Calculated properties

r2SCAN+rVV10 gives Pca2₁ ZrO$_2$ with Al on 12.5% and Nb on 12.5% of the cation sites (stress-free, Zr$_{24}$Al$_4$Nb$_4$O$_{64}$ SQS supercell, one configuration) a mean net Bader charge of Al of 2.60 e, a mean net Bader charge of Zr of 2.69 e, a mean net Bader charge of Nb of 2.87 e and a mean net Bader charge of O of -1.35 e.

r2SCAN+rVV10 gives rock salt Al0.67Sc0.33N with compensating vacancies on 2.08% of the cation sites and compensating vacancies on 2.08% of the N sites (stress-free, one quasi-random Al31Sc16N47 cell) a mean net Bader charge of Al of 2.52 e, a mean net Bader charge of Sc of 1.90 e and a mean net Bader charge of N of -2.31 e.

r2SCAN+rVV10 predicts that Al$_{0.67}$Sc$_{0.33}$N with 16.7% cation-site B doping in the layered-hexagonal (h-BN-type) phase, layers held planar (in-plane lattice fixed to that of wurtzite (0001) at +1% biaxial strain, one Al$_{24}$Sc$_{16}$B$_8$N$_{48}$ special quasirandom structure) has a mean net Bader charge of Al of 2.50 e, a mean net Bader charge of Sc of 1.88 e, a mean net Bader charge of B of 2.24 e and a mean net Bader charge of N of -2.25 e.

r2SCAN+rVV10 gives antipolar orthorhombic (Pbca) Hf0.5Zr0.5O2 with Al on 9.38% of the cation sites and P on 9.38% of the cation sites (stress-free, one quasi-random Hf13Zr13Al3P3O64 cell) a mean net Bader charge of Al of 2.59 e, a mean net Bader charge of Hf of 2.73 e, a mean net Bader charge of Zr of 2.68 e, a mean net Bader charge of P of 3.83 e and a mean net Bader charge of O of -1.40 e.

r2SCAN+rVV10 gives wurtzite Al0.67Sc0.33N with Hf on 12.5% of the cation sites and compensating vacancies on 4.17% of the cation sites (stress-free, one quasi-random Al24Sc16Hf6N48 cell) a mean net Bader charge of Al of 2.49 e, a mean net Bader charge of Sc of 1.89 e, a mean net Bader charge of Hf of 2.34 e and a mean net Bader charge of N of -2.17 e.

r2SCAN+rVV10 gives wurtzite Al$_{0.75}$Sc$_{0.25}$N with substitutional Zn (4.17% of cations) and substitutional O (4.17% of anions) (stress-free, Al$_{34}$Sc$_{12}$Zn$_2$N$_{46}$O$_2$ SQS supercell, one configuration) a mean net Bader charge of Al of 2.50 e, a mean net Bader charge of Sc of 1.89 e, a mean net Bader charge of Zn of 1.09 e, a mean net Bader charge of N of -2.32 e and a mean net Bader charge of O of -1.57 e.

r2SCAN+rVV10 predicts that wz-AlN:Ca,Hf with 16.7% Ca and 16.7% Hf as percentages of all cation sites (stress-free, Al$_{32}$Ca$_8$Hf$_8$N$_{48}$ SQS supercell, one configuration) has a mean net Bader charge of Al of 2.49 e, a mean net Bader charge of Ca of 1.43 e, a mean net Bader charge of Hf of 2.30 e and a mean net Bader charge of N of -2.28 e.

r2SCAN+rVV10 gives Al$_{0.75}$Sc$_{0.25}$N with 2.08% cation-site Lu doping in the layered-hexagonal (h-BN-type) phase, layers held planar (stress-free, Al$_{35}$Sc$_{12}$LuN$_{48}$ SQS supercell, one configuration) a mean net Bader charge of Al of 2.51 e, a mean net Bader charge of Sc of 1.88 e, a mean net Bader charge of Lu of 1.91 e and a mean net Bader charge of N of -2.34 e.

r2SCAN+rVV10 gives zinc-blende Al$_{0.67}$Sc$_{0.33}$N doped with 6.25% Be on the cation sublattice and compensated by 2.08% vacancies on the N sublattice (stress-free, Al$_{29}$Sc$_{16}$Be$_3$N$_{47}$ SQS supercell, one configuration) a mean net Bader charge of Al of 2.48 e, a mean net Bader charge of Sc of 1.85 e, a mean net Bader charge of Be of 1.71 e and a mean net Bader charge of N of -2.27 e.

r2SCAN+rVV10 gives wurtzite AlN doped with 25% Y on the cation sites, with the dopants aligned in continuous columns along the c axis (Al$_{36}$Y$_{12}$N$_{48}$ cell at its equilibrium lattice parameters) a mean net Bader charge of Al of 2.48 e, a mean net Bader charge of Y of 1.98 e and a mean net Bader charge of N of -2.36 e.

r2SCAN+rVV10 predicts that zinc-blende Al$_{0.75}$Sc$_{0.25}$N doped with 18.8% Ca on the cation sublattice and compensated by 6.25% vacancies on the N sublattice (stress-free, Al$_{27}$Sc$_{12}$Ca$_9$N$_{45}$ SQS supercell, one configuration) has a mean net Bader charge of Al of 2.46 e, a mean net Bader charge of Sc of 1.84 e, a mean net Bader charge of Ca of 1.42 e and a mean net Bader charge of N of -2.25 e.

r2SCAN+rVV10 predicts that the tetragonal (P42/nmc) phase of Hf$_{0.5}$Zr$_{0.5}$O$_2$ doped with Al on 6.25% of cation sites, with 1.56% of the O sites vacant for charge compensation (on a (001) polar-phase template at -1% epitaxial strain, in its own energetically favored orientation, one Hf$_{15}$Zr$_{15}$Al$_2$O$_{63}$ quasirandom configuration) has a mean net Bader charge of Al of 2.59 e, a mean net Bader charge of Hf of 2.72 e, a mean net Bader charge of Zr of 2.69 e and a mean net Bader charge of O of -1.37 e.